Computed values

Compound, Space group, Case, Theory, Quadrupole splitting ΔEQ of Au [mm/s], Vzz at the Au nucleus [×10²¹ V/m²], (Vxx − Vyy)/Vzz at the Au site
Y2Au4CdIn, P4/mmm, 197Au Mössbauer spectrum, DFT (r2SCAN), 0.19, 1.60, 0.84
Au1 La1 Pd1 Sn1, P3̄m1, 197Au Mössbauer parameters, DFT (r2SCAN), 0.51, 4.79, 0.00
Au2 Bi1 Pd1, Pmmn, 197Au Mössbauer parameters, DFT (r2SCAN), 1.31, 12.3, 0.22
Au1 K2 Rb3 Sb2, R3̄m, 197Au Mössbauer parameters, r2SCAN+rVV10, -5.52, -52.1, 0.00
Al1 Au1 Ba1 In2, I4mm, 197Au Mössbauer parameters, DFT (r2SCAN), -1.05, -9.94, 0.00
Rh3AuAl4, P4/mmm, 197Au Mössbauer spectrum, DFT (r2SCAN), 0.77, 7.29, 0.00
La7CoAu2, C2/c, 197Au Mössbauer spectrum, DFT (r2SCAN), 1.81, 16.7, 0.37
Au1 Cu14 Sn1, Amm2, 197Au Mössbauer parameters, DFT (r2SCAN), -1.11, -10.1, 0.48